Simulation summary

## La4NiOs7 [R-3m]
r2SCAN meta-GGA results
net magnetic moment: 0.00 μB per atom